Simulation summary

| Compound | Space group | Case | Theory | Remark | Density of electronic states g(E) within roughly 0.2 eV on either side of the Fermi level [states/eV per atom] |
|---|---|---|---|---|---|
| Ta6Te3S | Amm2 | at 2 GPa | r2SCAN+D3(BJ) | doubtful | 0.596 |